{"compound": "AlGaNP", "space_group": "#1", "method": "optB86b-vdW", "remark": "doubtful: it includes the strain energy of another functional's geometry", "alloy formation enthalpy from the R3m parent compounds Al2NP and Ga2NP [meV/atom]": -19.28}